crystal & symmetry & functional & result \\
\hline
Ti6Nb4Al3Sn3 & P-62m & r²SCAN & V/N 18.5 A^3/atom \\
Cs3BrCl2 & P4/mmm & r2SCAN+rVV10 & mass density 4.27 g/cc; energy above the convex hull of competing phases 3 meV per atom; cohesive energy Ec 3.32 eV per atom \\